Simulation summary

We ran PBEsol on BaBi2HfO6 (space group R3) (fixed SrBi2HfO6 cell) and found that its optical absorption threshold at 10 per micron is 3.049 eV, its reflectivity R(λ = 589 nm) is 21.21 %, its real part of the complex refractive index at 589 nm is 2.708, its optical constant k at λ = 589 nm is 0.000, its real part of the complex refractive index at 193 nm is 2.041 and its optical constant k at λ = 193 nm is 1.626.

When Ir8Te5S7 (space group P1) (-2.4% biaxial strain in the (001) plane) is calculated with r²SCAN, the optical absorption threshold at 10 per micron is 1.094 eV, the reflectivity R(λ = 589 nm) is 48.50 %, the real part of the complex refractive index at 589 nm is 4.491, the optical constant k at λ = 589 nm is 2.175, the real part of the complex refractive index at 193 nm is 1.903 and the optical constant k at λ = 193 nm is 2.114.

We ran r²SCAN on Al4As3Sb (space group I-42m) and found that its optical absorption threshold at 10 per micron is 2.860 eV, its reflectivity R(λ = 589 nm) is 29.69 %, its real part of the complex refractive index at 589 nm is 3.394, its optical constant k at λ = 589 nm is 0.033, its real part of the complex refractive index at 193 nm is 1.241 and its optical constant k at λ = 193 nm is 2.649.

When TeO2 (P41212) is measured, the refractive index is 2.35. When alpha-TeO2 is calculated with HSE12, the optical absorption threshold at 10 per micron is 4.798 eV, the reflectivity R(λ = 589 nm) is 14.27 %, the real part of the complex refractive index at 589 nm is 2.214, the optical constant k at λ = 589 nm is 0.000, the real part of the complex refractive index at 193 nm is 2.267 and the optical constant k at λ = 193 nm is 1.480.

Experiment gives Ta2O5 (phase not stated) at ambient pressure a refractive index of 2.24 (single crystal, at 514.5 nm). We ran TPSSh on Ta2O5 (space group C2/m) (P = 6 GPa) and found that its optical absorption threshold at 10 per micron is 4.181 eV, its reflectivity R(λ = 589 nm) is 14.88 %, its real part of the complex refractive index at 589 nm is 2.256, its optical constant k at λ = 589 nm is 0.000, its real part of the complex refractive index at 193 nm is 2.164 and its optical constant k at λ = 193 nm is 1.117.

When BaAg2SnSe3Te (space group P1) (-1% (001) biaxial strain) is calculated with r²SCAN, the optical absorption threshold at 10 per micron is 2.088 eV, the reflectivity R(λ = 589 nm) is 29.54 %, the real part of the complex refractive index at 589 nm is 3.303, the optical constant k at λ = 589 nm is 0.485, the real part of the complex refractive index at 193 nm is 1.671 and the optical constant k at λ = 193 nm is 1.982.

We ran QSGW on K2MgCl2I2 (space group I4/mmm) and found that its optical absorption threshold at 10 per micron is 7.990 eV, its reflectivity R(λ = 589 nm) is 6.180 %, its real part of the complex refractive index at 589 nm is 1.662, its optical constant k at λ = 589 nm is 0.000, its real part of the complex refractive index at 193 nm is 1.906 and its optical constant k at λ = 193 nm is 0.000.

When CsKSF6 (space group P312) (fixed CsKSeF6 cell) is calculated with DD-RSH-CAM, the optical absorption threshold at 10 per micron is 8.392 eV, the reflectivity R(λ = 589 nm) is 2.916 %, the real part of the complex refractive index at 589 nm is 1.412, the optical constant k at λ = 589 nm is 0.000, the real part of the complex refractive index at 193 nm is 1.539 and the optical constant k at λ = 193 nm is 0.000.

When Yb4P2O (space group I4/mmm) is calculated with HSE06, the optical absorption threshold at 10 per micron is 2.962 eV, the reflectivity R(λ = 589 nm) is 24.00 %, the real part of the complex refractive index at 589 nm is 2.920, the optical constant k at λ = 589 nm is 0.048, the real part of the complex refractive index at 193 nm is 1.944 and the optical constant k at λ = 193 nm is 1.739.

We ran evGW@r2SCAN on BaSrO4 (space group C2/m) (at 16 GPa) and found that its optical absorption threshold at 10 per micron is 9.085 eV, its reflectivity R(λ = 589 nm) is 8.983 %, its real part of the complex refractive index at 589 nm is 1.856, its optical constant k at λ = 589 nm is 0.000, its real part of the complex refractive index at 193 nm is 2.091 and its optical constant k at λ = 193 nm is 0.010.

We ran PBEsol on Pb2AlTaO6 (space group P4/mmm) (fixed Pb2FeTaO6 cell) and found that its optical absorption threshold at 10 per micron is 3.243 eV, its reflectivity R(λ = 589 nm) is 23.05 %, its real part of the complex refractive index at 589 nm is 2.846, its optical constant k at λ = 589 nm is 0.002, its real part of the complex refractive index at 193 nm is 1.854 and its optical constant k at λ = 193 nm is 1.995.

We ran B3PW91 on Ca2CoZnO2S2 (space group P3m1) and found that its optical absorption threshold at 10 per micron is 3.782 eV, its reflectivity R(λ = 589 nm) is 12.11 %, its real part of the complex refractive index at 589 nm is 2.068, its optical constant k at λ = 589 nm is 0.000, its real part of the complex refractive index at 193 nm is 2.381 and its optical constant k at λ = 193 nm is 0.335.